DFT results

According to r²SCAN-L, IrNiCu2Ag3 (Cm) (remark: doubtful: it includes the strain energy of another functional's geometry) has an IrNiCu5–IrNiAg5 mixing energy (Cm endmembers as reference) of 65.84 meV atom⁻¹.